crystal; symmetry; theory; remark; result; experiment
orthorhombic Fe₂O₃; Cmcm, No. 63; r2SCAN meta-GGA; -; "maximum magnetic moment on an individual atom 3.74 μB; saturation magnetic polarisation Js 0.00 T; energetic preference for ferromagnetism over the lowest-lying alternative ordering -415 meV per magnetic atom"; "Fe2O3 (maghemite (γ)): saturation magnetisation = 0.528 T; Fe2O3 (α, R-3c): ordered moment = 4.9 μB (for Fe)"
CsRh3O6; P41; r2SCAN meta-GGA; the magnetic order is undecided; "maximum magnetic moment on an individual atom 0.34 μB; saturation magnetic polarisation Js 0.09 T; magnitude of the spin polarization at the Fermi level 16 %; energetic preference for ferromagnetism over the lowest-lying alternative ordering 2 meV per magnetic atom"; -
orthorhombic Ge₁₁Sr₂₀; Amm2, No. 38; r2SCAN meta-GGA; the magnetic order is undecided; "maximum magnetic moment on an individual atom 0.03 μB; saturation magnetic polarisation Js 0.02 T; magnitude of the spin polarization at the Fermi level 72 %"; -
monoclinic S₇V₄; C2/m, No. 12; r2SCAN+rVV10; the magnetic order is undecided; "maximum magnetic moment on an individual atom 1.77 μB; saturation magnetic polarisation Js 0.40 T; magnitude of the spin polarization at the Fermi level 93 %; energetic preference for ferromagnetism over the lowest-lying alternative ordering 0.0 meV per magnetic atom"; -
trigonal Cr₃Nb₉S₁₆; P3̄m1, No. 164; r2SCAN meta-GGA; the magnetic order is undecided; "maximum magnetic moment on an individual atom 3.33 μB; saturation magnetic polarisation Js 0.05 T; magnitude of the spin polarization at the Fermi level 6 %"; -
rhombohedral I₂IrLa₂; R3̄m, No. 166; r2SCAN meta-GGA; the magnetic order is undecided; "maximum magnetic moment on an individual atom 0.10 μB; saturation magnetic polarisation Js 0.05 T; magnitude of the spin polarization at the Fermi level 6 %"; -
tetragonal F₁₄V₃; I4/m, No. 87; r2SCAN+rVV10; -; "maximum magnetic moment on an individual atom 0.74 μB; saturation magnetic polarisation Js 0.00 T; energetic preference for ferromagnetism over the lowest-lying alternative ordering -1 meV per magnetic atom"; -
cubic Al₂Cu₃LaO₁₂Ta₂; Pn3̄, No. 201; r2SCAN meta-GGA; the magnetic order is undecided; "maximum magnetic moment on an individual atom 0.49 μB; saturation magnetic polarisation Js 0.11 T; magnitude of the spin polarization at the Fermi level 100 %; energetic preference for ferromagnetism over the lowest-lying alternative ordering 3 meV per magnetic atom"; -
orthorhombic Fe₄GaPb; Amm2, No. 38; r2SCAN meta-GGA; -; "maximum magnetic moment on an individual atom 2.79 μB; saturation magnetic polarisation Js 1.22 T; magnitude of the spin polarization at the Fermi level 31 %; energetic preference for ferromagnetism over the lowest-lying alternative ordering 9 meV per magnetic atom"; -
rhombohedral Al₂B₆Fe₃Ni₁₈; R3̄m, No. 166; r2SCAN meta-GGA; the magnetic order is undecided; "maximum magnetic moment on an individual atom 3.21 μB; saturation magnetic polarisation Js 0.47 T; magnitude of the spin polarization at the Fermi level 25 %; energetic preference for ferromagnetism over the lowest-lying alternative ordering 0.0 meV per magnetic atom"; -
hexagonal Ba₂Ca₃Sb₃; P6₃/mcm, No. 193; r2SCAN+rVV10; -; "maximum magnetic moment on an individual atom 0.05 μB; saturation magnetic polarisation Js 0.00 T"; -
trigonal Nb₉PdS₁₆; P3̄m1, No. 164; r2SCAN meta-GGA; the magnetic order is undecided; "maximum magnetic moment on an individual atom 0.92 μB; saturation magnetic polarisation Js 0.00 T; magnitude of the spin polarization at the Fermi level 0.00 %; energetic preference for ferromagnetism over the lowest-lying alternative ordering -1 meV per magnetic atom"; -